First-principles data

Task: estimate the HSE06+D3(BJ) result for C7H5Br2NO2 (space group P-1, triclinic).
Answer: calculated Eg 3.76 eV

Task: estimate the PBEsol result for HgGa4As4Se (space group R3m, rhombohedral) (under uniaxial strain of +3.6% in the [1-100] direction).
Answer: calculated Eg 0.00 eV

Experiment gives NbN (phase not stated) a band gap of 0 eV (a metal, no gap).
Task: estimate the TASK result for WC-type NbN (space group P-6m2).
Answer: calculated Eg 0.00 eV

Task: estimate the MVS result for BaPbAu2As2 (space group P-3m1) (-0.8% biaxial strain in the (11-20) plane).
Answer: calculated Eg 0.00 eV

Q: What does PBE0 give for Na2InGaTe4 (space group Fmm2, orthorhombic)?
A: The calculated Eg is 1.91 eV.

Q: What does v2-sregTM give for NbW3S3Se5 (space group P3m1, trigonal)?
A: The calculated Eg is 0.00 eV.

In the lab, WS2 (phase not stated) shows a band gap of 1.4 eV (indirect, multilayer).
Q: What does r2SCAN+rVV10 give for WS2 (space group Pa-3, cubic)?
A: The calculated Eg is 0.00 eV.

Q: What does HSEsol give for Mg2AlBiO6 (space group R3, rhombohedral) (biaxially strained by -0.8% in the (0001) plane)?
A: The calculated Eg is 3.24 eV.